Simulation summary

Formula; Space group; Method; Bulk modulus [GPa]; lab value
MnSn4Se5; I4; r2SCAN; 30; -
CsN3O4; Pca21; r2SCAN; 14; -
AlFe; P4/mmm; r2SCAN; 110; AlFe (B2, Pm-3m): bulk modulus 152 GPa
KLa2Te3; P-3m1; r2SCAN+rVV10; 36; -
EuLu2O4; Pnma; r2SCAN; 135; -
C5Nb4Ta2; C2/m; r2SCAN; 258; -
InSe3Si; R-3; r2SCAN+rVV10; 33; -
GeLa5S4; I4/m; r2SCAN+rVV10; 79; -
Ta3Te2; I4/mmm; r2SCAN; 53; -
CrAu4; I4/m; r2SCAN+rVV10; 155; -
Fe19Si12O48; P-1; r2SCAN+U; 134; -
Co3GeNb2; P63/mmc; r2SCAN; 197; -
BCSc; Cmcm; r2SCAN+rVV10; 158; -
MgO3Zr; R3c; r2SCAN; 161; -
BeTe2Zn; I-42d; r2SCAN+rVV10; 56; -
NiSbSe; P213; r2SCAN+rVV10; 101; -